DFT results

crystal  symmetry  system  experiment  method  remark  result
fluorite-type PtSn₂  -  neutral platinum-site vacancy, 24-atom host supercell, Sn-rich regime  -  PET-OMat-S (machine-learned potential)  -  E_form 0.47 eV
Co  -  slab model of the (0001) surface, t ≈ 10 Å, outermost Co atoms replaced with Ni  -  DFT (PBE)  -  work function φ 4.95 eV
WMo (001)  Imma, #74  17.8 Å thick film  -  DFT (PBEsol)  -  average distance from each atom to its closest neighbor 2.683 angstrom; distance between the top and bottom atomic planes of the slab 15.46 angstrom; shortest interatomic distance 2.626 angstrom
Sc₂AlN₃ (001)  C2/m, #12  5.9 Å thick film  -  DFT (PBE)  -  surface energy σ 1.84 J/m2
Ru (110)  Fm3̄m, #225  6.7 Å thick film  -  EAM (force field)  -  surface energy σ 2.90 J/m2
tetragonal zircon BiVO₄ (110)  -  7.8 Å thick film  -  vdW-DF  -  ionization energy 7.42 eV
SnSiO4  Cmmm  (010) surface, 13.0 Å film  -  DFT (PBE)  -  surface energy σ 1.03 J/m2
RhPtNiAl₃  C2, #5  silver substitutional on nickel, 1 in every 4 substituted  -  DFT (PBEsol)  -  density of states N(E) averaged over approximately EF ± 0.4 eV 0.423 states/eV per atom
Al₃As₂Sb  I4̄m2, #119  neutral antimony-site vacancy, 30-atom cell, μi = μi(pure element)  -  LAK  doubtful: it includes the strain energy of another functional's geometry  E_form 2.80 eV
epsilon-HfH₂  I4/mmm, #139  tungsten substitutional on hafnium, 1 in every 16 substituted  -  r2SCAN meta-GGA  -  density of states N(E) averaged over approximately EF ± 0.4 eV 0.240 states/eV per atom
InGaP₂ (100)  Pmn2₁, #31  6.0 Å thick film  bulk Ga0.5In0.5P (alloy, F-43m): band gap = 1.9 eV (298 K, direct, random alloy (disordered Ga/In))  HSE06@PBE  -  theoretical E_gap 1.77 eV
Ta₂NbN₃ (101̄0)  P6̄2c, #190  4.5 Å thick film  -  r2SCAN meta-GGA  -  work function φ 4.44 eV